Simulation summary

Compound & Case & Theory & Remark & Result \\
\hline
amorphous In-Ga-Zn oxide (In:Ga:Zn = 2:2:1) & O atom (bonded to 3 In; to 3 In and 1 Zn without the defect; 3.91 Å from the defect) at interstitial H (charge +1; as a hydroxyl; nearest metals Zn at 2.5 Å, Zn at 2.7 Å, Ga at 2.8 Å, In at 2.8 Å and In at 2.9 Å) & LAK on r2SCAN geometries & such values missed their lab check; a learned potential made the glass & nuclear quadrupole coupling constant C_Q of ¹⁷O 4.44 MHz \\
amorphous InGaZnO4 of low density (5.53 g/cm³) & O atom (bonded to 2 In and 2 Ga at 1.90 to 2.26 Å), defect-free, quenched sample 8 & r²SCAN & such values missed their lab check; a learned potential made the glass & nuclear quadrupole coupling constant C_Q of ¹⁷O 2.23 MHz; quadrupolar asymmetry parameter ηQ 0.38 \\
amorphous In-Ga-Zn-O (In:Ga:Zn = 1:4:1) & O atom (bonded to 1 In and 2 Ga; 3.29 Å from the defect) at an O vacancy holding one H (charge -1; as H on metal; the missing O was bonded to 1 In and 2 Ga; nearest metals Ga at 1.7 Å, In at 1.8 Å, Ga at 2.3 Å, Ga at 3.2 Å and Ga at 3.3 Å) & HSE06 on r2SCAN geometries & such values missed their lab check; a learned potential made the glass; metals trap two of the electrons, and in HSE06 such forms are almost never as stable as charge +1 & nuclear quadrupole coupling constant C_Q of ¹⁷O 5.22 MHz \\
amorphous In-Ga-Zn-O (In:Ga:Zn = 5:1:6) & O atom (bonded to 3 In and 1 Zn at 1.92 to 2.33 Å), quenched structure 4, no defects & r²SCAN & such values missed their lab check; a learned potential made the glass & nuclear quadrupole coupling constant C_Q of ¹⁷O -2.28 MHz; quadrupolar asymmetry parameter ηQ 0.71 \\
amorphous In-Ga-Zn-O (In:Ga:Zn = 1:1:2) & O atom (bonded to 2 Ga and 1 Zn; 3.57 Å from the defect) at an O vacancy (charge 0; the missing O was bonded to 1 In and 2 Ga; nearest metals Ga at 1.5 Å, Ga at 1.6 Å, In at 2.3 Å, Zn at 3.1 Å and Ga at 3.4 Å) & HSE06 on r2SCAN geometries & such values missed their lab check; a learned potential made the glass & nuclear quadrupole coupling constant C_Q of ¹⁷O 4.81 MHz \\
amorphous In-Ga-Zn-O (In:Ga:Zn = 1:3:6) & O atom (bonded to 1 In, 1 Ga and 2 Zn; 2.88 Å from the defect) at an O vacancy (charge 0; the missing O was bonded to 2 In, 1 Ga and 1 Zn; nearest metals Zn at 1.8 Å, In at 1.8 Å, Ga at 2.3 Å, In at 2.6 Å and Zn at 3.3 Å) & HSE06 on r2SCAN geometries & such values missed their lab check; a learned potential made the glass; it may ionize in a larger cell & nuclear quadrupole coupling constant C_Q of ¹⁷O -2.93 MHz \\
amorphous In-Ga-Zn-O (In:Ga:Zn = 3:1:1) & O atom (neighbours Zn at 1.99 Å (which has 3 O), In at 2.07 Å (6 O), In at 2.19 Å (6 O), In at 2.47 Å (7 O); 2.87 Å from the defect) at interstitial H (charge -1; as H on metal; nearest metals Zn at 1.6 Å, Zn at 1.7 Å, In at 2.6 Å, In at 2.7 Å and In at 3.5 Å) & r²SCAN & such values missed their lab check; a learned potential made the glass; usually not the lowest form at this charge; includes a lasting rearrangement of the glass; the sign means little, as η is near 1 & nuclear quadrupole coupling constant C_Q of ¹⁷O -2.87 MHz; quadrupolar asymmetry parameter ηQ 0.91 \\
amorphous In-Ga oxide (In:Ga = 1:5) & O atom (bonded to 1 In and 2 Ga; 3.16 Å from the defect) at interstitial H (charge +1; as a hydroxyl; nearest metals In at 2.4 Å, Ga at 2.5 Å, In at 2.6 Å, Ga at 3.0 Å and Ga at 3.4 Å) & LAK on r2SCAN geometries & such values missed their lab check; a learned potential made the glass & nuclear quadrupole coupling constant C_Q of ¹⁷O 3.73 MHz \\
amorphous In-Ga-Zn-O (In:Ga:Zn = 3:1:2) & O atom (neighbours Zn at 1.92 Å (which has 4 O), Zn at 2.08 Å (4 O), In at 2.17 Å (6 O), In at 2.24 Å (5 O); 1.94 Å from the defect) at an O vacancy (charge +2; the missing O was bonded to 2 In and 1 Zn; nearest metals Zn at 2.0 Å, In at 2.3 Å, In at 2.6 Å, Ga at 3.2 Å and Zn at 3.3 Å) & HSE06 on r2SCAN geometries & such values missed their lab check; a learned potential made the glass & nuclear quadrupole coupling constant C_Q of ¹⁷O 2.56 MHz; quadrupolar asymmetry parameter ηQ 0.26 \\
amorphous In-Ga-Zn-O (In:Ga:Zn = 4:2:3) & O atom (bonded to 3 In; 2.76 Å from the defect) at interstitial H (charge -1; as H on metal; nearest metals In at 1.8 Å, In at 2.1 Å, Zn at 2.5 Å, Ga at 2.5 Å and Zn at 3.2 Å) & LAK on r2SCAN geometries & such values missed their lab check; a learned potential made the glass; usually not the lowest form at this charge & nuclear quadrupole coupling constant C_Q of ¹⁷O 4.19 MHz \\
a-InGaO (In:Ga = 3:1) & O atom (bonded to 1 In and 2 Ga; 3.73 Å from the defect) at interstitial H (charge -1; as a hydroxyl; nearest metals In at 2.6 Å, In at 2.6 Å, In at 2.7 Å, Ga at 2.8 Å and Ga at 2.9 Å) & HSE06 on r2SCAN geometries & such values missed their lab check; a learned potential made the glass; it may ionize in a larger cell; metals trap two of the electrons, and in HSE06 such forms are almost never as stable as charge +1 & nuclear quadrupole coupling constant C_Q of ¹⁷O 6.17 MHz \\
In₂O₃ (amorphous) & O atom (bonded to 4 In; 3.25 Å from the defect) at an O vacancy holding two H (charge +2; as one H on metal and a hydroxyl; the missing O was bonded to 4 In; nearest metals In at 2.0 Å, In at 2.1 Å, In at 2.7 Å, In at 2.8 Å and In at 3.8 Å) & LAK on r2SCAN geometries & such values missed their lab check; a learned potential made the glass & nuclear quadrupole coupling constant C_Q of ¹⁷O 2.16 MHz \\
amorphous In-Ga-Zn-O (In:Ga:Zn = 1:3:2) & O atom (neighbours Ga at 1.84 Å (which has 3 O), Ga at 1.89 Å (4 O), Zn at 2.01 Å (4 O); 1.87 Å from the defect) at an O vacancy holding one H (charge -1; as H on metal; the missing O was bonded to 3 Ga; nearest metals Ga at 1.4 Å, In at 2.1 Å, Zn at 2.4 Å, Ga at 3.3 Å and Ga at 3.4 Å) & r²SCAN & such values missed their lab check; a learned potential made the glass; metals trap two of the electrons, and in HSE06 such forms are almost never as stable as charge +1; the sign means little, as η is near 1 & nuclear quadrupole coupling constant C_Q of ¹⁷O 4.27 MHz; quadrupolar asymmetry parameter ηQ 0.93 \\
a-InZnO (In:Zn = 1:5) & O atom (bonded to 2 In and 2 Zn; 3.08 Å from the defect) at interstitial H (charge -1; as H on metal; nearest metals Zn at 1.7 Å, Zn at 1.7 Å, In at 2.7 Å, In at 3.0 Å and Zn at 3.0 Å) & r²SCAN & such values missed their lab check; a learned potential made the glass; usually not the lowest form at this charge & nuclear quadrupole coupling constant C_Q of ¹⁷O 3.55 MHz; quadrupolar asymmetry parameter ηQ 0.51 \\
Ga₂O₃ (amorphous) & O atom (bonded to 3 Ga; 3.91 Å from the defect) at an O vacancy (charge +2; the missing O was bonded to 4 Ga; nearest metals Ga at 2.1 Å, Ga at 2.2 Å, Ga at 2.3 Å, Ga at 2.4 Å and Ga at 3.3 Å) & HSE06 on r2SCAN geometries & such values missed their lab check; a learned potential made the glass & nuclear quadrupole coupling constant C_Q of ¹⁷O 6.06 MHz \\
amorphous In-Ga-Zn-O (In:Ga:Zn = 2:1:1) & O atom (bonded to 2 In and 2 Ga; 3.34 Å from the defect) at interstitial H (charge +1; as a hydroxyl; nearest metals In at 2.7 Å, In at 2.7 Å, In at 2.8 Å, In at 3.2 Å and Ga at 3.4 Å) & HSE06 on r2SCAN geometries & such values missed their lab check; a learned potential made the glass & nuclear quadrupole coupling constant C_Q of ¹⁷O -2.50 MHz \\
amorphous In-Ga oxide (In:Ga = 2:1) & O atom (bonded to 1 In and 2 Ga at 1.84 to 2.07 Å), defect-free, quenched sample 1 & LAK on r2SCAN geometries & such values missed their lab check; a learned potential made the glass & nuclear quadrupole coupling constant C_Q of ¹⁷O 4.90 MHz \\
amorphous In-Ga-Zn-O (In:Ga:Zn = 1:2:1) & O atom (bonded to 1 In and 2 Ga; 2.53 Å from the defect) at interstitial H (charge -1; as H on metal; nearest metals Ga at 1.5 Å, Ga at 2.7 Å, In at 2.8 Å, Ga at 3.0 Å and Ga at 3.0 Å) & LAK on r2SCAN geometries & such values missed their lab check; a learned potential made the glass; usually not the lowest form at this charge; includes a lasting rearrangement of the glass & nuclear quadrupole coupling constant C_Q of ¹⁷O 6.31 MHz \\
a-GaZnO (Ga:Zn = 2:1) & O atom (bonded to 1 Ga and 3 Zn; 2.60 Å from the defect) at interstitial H (charge -1; as H on metal; nearest metals Zn at 1.7 Å, Zn at 1.8 Å, Zn at 1.9 Å, Ga at 3.1 Å and Ga at 3.5 Å) & r²SCAN & such values missed their lab check; a learned potential made the glass; usually not the lowest form at this charge; includes a lasting rearrangement of the glass & nuclear quadrupole coupling constant C_Q of ¹⁷O -3.55 MHz; quadrupolar asymmetry parameter ηQ 0.40 \\
amorphous In-Ga-Zn-O (In:Ga:Zn = 1:1:4) & O atom (bonded to 2 In and 2 Zn; 2.39 Å from the defect) at an O vacancy holding one H (charge -1; as H on metal; the missing O was bonded to 1 In and 3 Zn; nearest metals Ga at 1.5 Å, In at 1.8 Å, Zn at 2.5 Å, Zn at 2.6 Å and Zn at 3.3 Å) & r²SCAN & such values missed their lab check; a learned potential made the glass; metals trap two of the electrons, and in HSE06 such forms are almost never as stable as charge +1 & nuclear quadrupole coupling constant C_Q of ¹⁷O -3.67 MHz; quadrupolar asymmetry parameter ηQ 0.51 \\
a-InZnO (In:Zn = 5:1) & O atom (bonded to 2 In and 2 Zn; 3.95 Å from the defect) at interstitial H (charge +1; as a hydroxyl; nearest metals In at 2.6 Å, In at 2.7 Å, In at 2.7 Å, In at 2.8 Å and In at 3.0 Å) & HSE06 on r2SCAN geometries & such values missed their lab check; a learned potential made the glass; the sign means little, as η is near 1 & nuclear quadrupole coupling constant C_Q of ¹⁷O -1.88 MHz \\
amorphous In-Ga-Zn-O (In:Ga:Zn = 4:1:1) & O atom (bonded to 4 In; 3.62 Å from the defect) at an O vacancy (charge 0; the missing O was bonded to 4 In; nearest metals In at 1.6 Å, In at 2.0 Å, In at 2.2 Å, In at 2.6 Å and Ga at 3.7 Å) & LAK on r2SCAN geometries & such values missed their lab check; a learned potential made the glass; it may ionize in a larger cell; the sign means little, as η is near 1 & nuclear quadrupole coupling constant C_Q of ¹⁷O -0.80 MHz \\
amorphous In-Zn oxide (In:Zn = 1:2) & O atom (bonded to 2 In and 2 Zn; 3.27 Å from the defect) at an O vacancy (charge 0; the missing O was bonded to 2 In and 2 Zn; nearest metals In at 2.0 Å, Zn at 2.0 Å, Zn at 2.1 Å, In at 2.4 Å and Zn at 3.4 Å) & r²SCAN & such values missed their lab check; a learned potential made the glass; it may ionize in a larger cell; the sign means little, as η is near 1 & nuclear quadrupole coupling constant C_Q of ¹⁷O -1.18 MHz; quadrupolar asymmetry parameter ηQ 0.94 \\
amorphous In-Zn oxide (In:Zn = 1:3) & O atom (bonded to 1 In and 3 Zn; 3.33 Å from the defect) at an O vacancy holding one H (charge -1; as H on metal; the missing O was bonded to 1 In and 3 Zn; nearest metals Zn at 1.5 Å, Zn at 2.0 Å, Zn at 2.1 Å, In at 2.1 Å and In at 3.5 Å) & LAK on r2SCAN geometries & such values missed their lab check; a learned potential made the glass; it may ionize in a larger cell; metals trap two of the electrons, and in HSE06 such forms are almost never as stable as charge +1; the sign means little, as η is near 1 & nuclear quadrupole coupling constant C_Q of ¹⁷O 2.71 MHz \\